the aqueous cleavage of the Si-C bond of SiF3-C≡CH (a cluster model of a low-k film, as made or after a plasma) by OH⁻ (3 further explicit waters, etchant at 1 mol/L, associative path) was studied in ωB97M-V/SMD//B3LYP-D4 (remark: this method missed its lab check; no saddle was found, so a constrained structure stands in for it), where its G(TS1) − G(separated reactants) for Si–O bond formation with H transfer at 25 °C equals 34.0 kJ/mol.

H2PO4⁻-induced cleavage of the Sn-O bond in the Sn(CH3)(OH)2-OSn(OH)2CH3 cluster model of a tin-oxo resist, in aqueous solution (3 further explicit waters, etchant at 1 mol/L, a path on which the metal first binds the new group) was studied in PBE0-D3(BJ)/SMD//B3LYP-D4 (remark: this method missed its lab check; includes the metal's uptake of water; the metal may hold too few waters; forms with a further bridge, which can be much lower, were left out), where its free energy of the Sn–O bond-forming transition state TS1 relative to the isolated reactants at 25 °C equals -2.9 kJ/mol, its G(INT2) − G(separated reactants) at 25 °C (bond intact, new non-aqua ligand on the metal) equals -32.9 kJ/mol and its Gibbs free energy of the product complex relative to the separated reactants at 25 °C equals -19.7 kJ/mol.

Within PBE0-D3(BJ)/SMD//B3LYP-D4, Sc-O bond breaking by F⁻(aq) in Sc2O3 modeled as a Sc(OH)F(H2O)-OSc(OH)2(H2O) cluster (3 further explicit waters, etchant at 1 mol/L, a path on which the metal first binds the new group) (remark: this method missed its lab check; includes the metal's uptake of water; the metal may hold too few waters; forms with a further bridge, which can be much lower, were left out) is found to have a free energy of the Sc–F bond-forming transition state TS1 relative to the isolated reactants at 25 °C of -9.9 kJ/mol and a Gibbs free energy change ΔG on going from the separated reactants to the second TS (Sc–O scission) at 25 °C of -27.5 kJ/mol.

the aqueous cleavage of the Si-Si bond of SiF3-Si(SiH3)2GeH3 (a cluster model of SiGe) by HF (3 further explicit waters, etchant at 1 mol/L, associative path) was studied in LC-ωPBE-D3(BJ)/SMD//B3LYP-D4 (remark: this method missed its lab check; in ωB97M-V/SMD it lies below a neighboring minimum, so is no barrier from that side), where its G(TS1) − G(separated reactants) for Si–F bond formation with H transfer at 25 °C equals 28.2 kJ/mol.